Simulation summary

WC predicts that AlB2-type ZrB2(10-11) surface (12.9-Å-thick slab) has an electronic DOS in a window of about ±0.2 eV centered on the Fermi energy of 0.224 states/eV per atom.
r2SCAN+SOC predicts that a neutral Mg-on-La antisite in MgLa2Zn3Al4 [P-4m2] (30-atom cell, from the pure elements) (remark: doubtful: it includes the strain energy of another functional's geometry) has a defect formation enthalpy ΔHf of 3.00 eV.
DFT-PBEsol gives Li3Al2GaS6 [No. 8] a vt (polycrystal) of 2.384 km s⁻¹ and a Debye temperature (elastic) of 309.5 K.
DFT-HSE06 predicts that a neutral Se vacancy (site 3 of 5) in Cd3Zn3SSe5 [P3m1] (36-atom cell, from the pure elements) (remark: doubtful: it includes the strain energy of another functional's geometry) has a defect formation enthalpy ΔHf of 2.54 eV.
DFT-HSE06 predicts that a neutral missing tin atom (next to 5 S and 1 Se) in a sheet of Sn2PtS5Se (27 atoms/cell) has an IP of 6.68 eV.
HISS gives a neutral missing palladium atom in RbPdCuF5 [No. 74] (32 atoms/cell) a total spin magnetic moment of the cell of 4 μ_B and a highest spin moment of any atom of 0.862 μ_B.
DFT-r2SCAN gives the (100) surface of TaNb2Al9 [C2/m] (8.5 Å film) a WF of 4.17 eV.
DFT-r2SCAN gives Zr2CoGe(001) surface [No. 11] (6.9-Å-thick slab) an electronic DOS in a window of about ±0.2 eV centered on the Fermi energy of 0.853 states/eV per atom.
HSE06+D3 predicts that a two-dimensional crystal of InSbSe3 [No. 36] (layer count 1) has a nearest-neighbor distance averaged over all atoms of 2.707 Å, a vertical distance between the top and bottom atoms of 6.895 Å, a lattice parameter a of 3.918 Å and a length of lattice vector b of 6.867 Å.
DFT-PBEsol gives Ni5Ag3 [No. 69] a formation energy from the elements of 0.26 eV/atom.
rVV10 gives AgGaP2S6 [No. 5] a formation energy from the elements of -0.40 eV/atom.
DFT-r2SCAN predicts that the (100) surface of MnFeAl2 [I-4m2] (3.6 Å film) has an electronic DOS in a window of about ±0.2 eV centered on the Fermi energy of 0.602 states/eV per atom, a spin polarisation near the Fermi level of -5.68 % and a highest spin moment of any atom of 3.459 μ_B.
DFT-r2SCAN predicts that RuCo2Al3(110) surface [No. 123] (6.1-Å-thick slab) (remark: doubtful: the cells may be in different spin or electronic states, so their differences needn't come from the stated change) has a WF of 4.82 eV.
DFT-r2SCAN gives a neutral native indium interstitial in Mg6In8Ga [No. 148] (30-atom simulation cell, with respect to the elemental phases) (remark: doubtful: it includes the strain energy of another functional's geometry) a defect formation enthalpy ΔHf of 0.36 eV.
HSE06+BSE predicts that the (010) surface of BeCdSe2 [Pmc21] (7.0 Å film) has a lowest direct exciton binding energy of 0.678 eV and an E_opt (first bright exciton) of 2.159 eV.
DFT-HSE06 predicts that In4GaP2As3(100) surface [No. 5] (4.7-Å-thick slab) has a WF of 4.24 eV.